double perovskite tricalcium tungstate, (001) in-plane biaxial strain of -0.8% by DFT-PBE → ΔE vs. the undeformed cell 1.467 meV atom⁻¹, average in-plane normal stress (+ tensile, − compressive) -2.031 GPa
Hf2O8TiZr (I-42m, no. 121), ε_[100] = -0.8%, uniaxial by PET-OMAD-S (machine-learned potential) → ΔE vs. the undeformed cell 0.643 meV atom⁻¹, axial stress under uniaxial loading (tensile positive) -2.372 GPa
ordered CaMg1.75Zn0.25 (Amm2, no. 38), +2% biaxial strain in (001), no Poisson relaxation by DFT-PBEsol (remark: doubtful) → ΔE vs. the undeformed cell 4.421 meV atom⁻¹
MgO4SiZn (Imma, no. 74), (001) in-plane biaxial strain of -1.6% by MACE-MPA-0 (machine-learned potential) → ΔE vs. the undeformed cell 3.252 meV atom⁻¹, average in-plane normal stress (+ tensile, − compressive) -3.269 GPa
HgZnSe2 (P3m1), +1.6% biaxial strain in the (10-10) plane by DFT-PBE → ΔE vs. the undeformed cell 2.997 meV atom⁻¹, average in-plane normal stress (+ tensile, − compressive) 1.238 GPa
Ge3Si3N8 (P-6), +0.75% biaxial strain in the (0001) plane by PET-OMat-S+D3(BJ) (machine-learned potential) → ΔE vs. the undeformed cell 1.815 meV atom⁻¹, average in-plane normal stress (+ tensile, − compressive) 3.373 GPa
ordered PdGe0.5Si0.5 (Pmc21, no. 26), (001) in-plane biaxial strain of +1.5% by PET-OMAD-S (machine-learned potential) → ΔE vs. the undeformed cell 3.693 meV atom⁻¹, average in-plane normal stress (+ tensile, − compressive) 2.543 GPa
NaNbS2 (P63/mmc, no. 194), -3.6% biaxial strain in (10-10), no Poisson relaxation by PET-MAD-S 1.6 (machine-learned potential) → ΔE vs. the undeformed cell 28.67 meV atom⁻¹, average in-plane normal stress (+ tensile, − compressive) -7.789 GPa